At the rev-vdW-DF2 level, the (CH3)3CNH2* → CH3C(CH2)(CH3)NH2* + H* step on the (0001) facet of Ru precovered with 1.3 COD per nm² (1.59 nm² cell, cod: 1,5-cyclooctadiene) (remark: this method missed its lab check on clean surfaces' barriers; the clean surface's cell may differ in width) shows a transition-state destabilization relative to the clean surface, both energies referenced to the gas (positive = less stable) of 0.33 eV.
At the optB88-vdW//rev-vdW-DF2 level, the elementary step N2H4* ⟶ NH2NH* + H* on a Rh(211) surface precovered with hexafluoroacetylacetonate at 1.7 nm⁻² (1.78 nm² cell, hfac: hexafluoroacetylacetonate) (remark: the same calculation in rev-vdW-DF2 missed its lab check on clean surfaces' barriers; the layer has a lower arrangement that the search missed; the barrier may be too high, as the path starts above the reactants' lowest state; the layer rearranges into a higher form than its reference, and a lower one may exist; the search may have missed a lower arrangement of the layer; the clean surface's cell may differ in width) shows a transition-state destabilization relative to the clean surface, both energies referenced to the gas (positive = less stable) of -0.01 eV.